Computed values

We ran r2SCAN on an O atom (bonded to 2 Ga and 1 Zn; 2.74 Å from the defect) at interstitial H (charge +1; as a hydroxyl; nearest metals Zn at 2.4 Å, Zn at 2.6 Å, Ga at 2.6 Å, In at 2.8 Å and Ga at 2.8 Å) in amorphous In-Ga-Zn oxide (In:Ga:Zn = 1:1:2) (remark: such values missed their lab check; a learned potential made the glass) and found that its ¹⁷O quadrupole coupling constant (C_Q) is 5.52 MHz and its asymmetry parameter of the nuclear quadrupole interaction is 0.24.